First-principles data

an O vacancy with added F near the interface of Al2O3 on GaN(0001), 4.8 Å into the amorphous Al2O3 from interface 1, the Ga face, (0001), of GaN against Al2O3 by DFT (r2SCAN) (remark: one site in one model; not checked against measurements) → binding energy of F referenced to interstitial F (5.2 Å into the amorphous Al₂O₃), Fermi energy at the CBM of GaN, positive = bound 0.90 eV